DFT results

clean (110) surface of tungsten, C atom (in CH3; bonded to 3 H, and to 3 W of the surface; one of 2 alike) of reacted AlMe3 (split into CH3Al (on W) and 2 × CH3 (on W)), areal coverage of 0.88 per square nanometer / r²SCAN on r²SCAN+rVV10 geometries (remark: other products may be lower) / Bader charge of C (ground state) -0.61 e / Bader charge of C (with the core hole, counting its charge) -1.32 e / adsorbate's gain of Bader electrons with the core hole (which overstates the charge transfer) 0.66 / range of the initial-state C 1s shifts over the like atoms (highest less lowest) 0.09 eV
amorphous HfF₄, reaction Hf* + F* + SiBr4(g) → HfBr* + SiFBr3(g) at a top Hf atom (originally bonded to 6 F), 1.39 nm² slab cell / rev-vdW-DF2//r²SCAN+rVV10 (remark: not checked against measurements; one site of one small amorphous model) / reaction energy of the ligand's uptake -0.26 eV